Simulation summary

Q: What does r2SCAN-D4//ωB97X-D3(BJ) give for gaseous RuCl2F2?
A: The energy of the triplet relative to the quintet is 31.4 kJ/mol and the energy of the singlet relative to the quintet is 51.4 kJ/mol.